Computed values

Within r2SCAN+rVV10 on rescaled rev-vdW-DF2 geometries, a layer of atomic F on the Si-terminated tetragonal WSi2(112) surface (9.7 × 10¹⁴ F atoms/cm²) (remark: the same calculation in rev-vdW-DF2 missed its lab check on pure metals; metastable, as a structure with another adatom moved lies lower) is found to have a mean adsorption energy per adsorbed F atom with respect to gaseous HF minus 0.5 H2, negative = exothermic of -1.41 eV.

Within CCSD(T)//ωB97X-D3(BJ), the gas-phase reaction between SiH3N(CH3)2 and atomic O yielding SiH3N(CH2)(CH3) and OH by abstraction is found to have an enthalpy of reaction at 298 K of -41.5 kJ/mol.

Within ωB97X-D3(BJ), the gas-phase insertion WH2Cp2 + GeH2 → WH(GeH3)Cp2 is found to have a Hirshfeld charge of the tungsten atom in the product of 0.16 e and a Hirshfeld charge of the germanium atom in the product of 0.08 e.

Within rev-vdW-DF2 on r2SCAN+rVV10 geometries, the reaction Si-O + HCl → Si-Cl + H-O of one molecule with one Si-O bond in amorphous HfSiO4 (at one 1.57 Å bond picked for a low transition state, with the attacked Si bonded to 4 O, and the leaving O to 1 Si and 1 Hf at an angle of 163° to the bond) (remark: the same calculation in r2SCAN+rVV10 missed its lab check on reaction energies; a learned potential made the glass; other bonds change too; the search is unsure in glasses with a metal; the molecule splits at another bond first; the attacked bond doesn't fully break) is found to have a net reaction energy E_rxn (reference: molecule in vacuum and empty glass matrix, negative values favorable) of 0.59 eV.

Within r2SCAN+rVV10, fluorinated α-Al2O3(0001) (15.3 bridging F/nm²) after adsorption of 5.8 HF/nm² (in-plane supercell area: 1.37 nm2) (remark: a rebuilt layer, which a real surface needn't reach; from a provisional projection) is found to have a ⟨ICOHP⟩ of intact O–Al back bonds, before modification, surface O sites taking up 1 added H of -4.51 eV and a mean ICOHP of remaining oxygen–aluminum back bonds after the modification at surface O attached to 1 added H of -4.47 eV.

the reaction SiHCl3* → SiHCl2* + Cl* on Ni/Si-terminated NiSi(111) precovered with 1.7 CH2CHCH2 per nm² (1.16 nm² cell) was studied in optB88-vdW//rev-vdW-DF2 (remark: the same calculation in rev-vdW-DF2 missed its lab check on clean surfaces' barriers; the saddle is mainly another motion than the bond's breaking), where its Ea from the adsorbed reactant equals 0.29 eV, its reverse activation energy relative to the separately adsorbed products equals 1.76 eV and its ΔΔE_TS (covered − clean, each vs. gas phase) equals -0.54 eV.

Within r2SCAN, a W substitutional on Cd (WCd) in zinc-blende cadmium telluride (minimum-energy configuration at every charge state) (remark: not checked against measurements) is found to have an E(2+/+) - E_VBM of 0.67 eV, a pressure coefficient of the (+2/+1) charge transition level with respect to the valence band edge of -58 meV/GPa and a linear pressure coefficient of E_CBM − ε(+2/+1) of 138 meV/GPa.

Within DD-PBE0, interstitial oxygen in amorphous indium gallium oxide (In:Ga = 1:1) (at a site where it rests at charge 0 as a peroxide ion, with O bonded to Ga at 1.89 Å, In at 2.21 Å, and O bonded to In at 2.15 Å, Ga at 2.27 Å, In at 2.37 Å) (remark: a learned potential made the glass; not checked against measurements, and a related check on crystals missed; a single hole may be bound too weakly; one site in one model) is found to have an E_CBM - E(0/-) of 1.54 eV, an E_CBM - E(-/2-) of 1.67 eV, an E(0/-) - E_VBM of 1.97 eV and an E(-/2-) - E_VBM of 1.84 eV.

The Si interstitial (Si_i) in ordered AlSb0.75As0.25 (space group #215) (atomically ordered alloy) was studied in DD-RSH-CAM (remark: a lower state may be missing; a further charge may be stable; this method missed its lab check), where its highest stable defect charge state equals 2 e.

Within r2SCAN, the F-43m phase of BAs with Te-for-As substitution at 3.12% of the As positions (doping level 1.1×10²¹ cm⁻³) (periodically repeated neutral dopants, lattice constants fixed at the undoped r2SCAN values) (remark: the same calculation in HSE06 missed its lab check) is found to have a relative SOC correction to m_opt for the undoped host with rigid bands at the same electron concentration n of 0.0 %.

A Zr substitutional on Hf paired with the Cu interstitial (Zr_Hf–Cu_i) in monoclinic hafnium dioxide (space group #14) (charge state 0, total spin 1/2, approximate point group C1) was studied in HSE06 (remark: this charge is never the stable one), where its total copper spin population equals 0.24 electrons, its total hafnium spin population equals 0.17 electrons, its total oxygen spin population equals 0.33 electrons and its total zirconium spin population equals 0.26 electrons.

A Pd substitutional on Ti (PdTi) in rutile titania (space group #136) (charge +2, spin 1, about Cs symmetry, nucleus: Ti with 6 O at 1.82 to 2.18 Å, 2.18 Å from the atom with the most spin, mean of 2 alike) was studied in r2SCAN on HSE06 geometries (remark: a lower, rearranged state exists), where its atomic spin population (Voronoi partitioning) equals -0.018 electrons.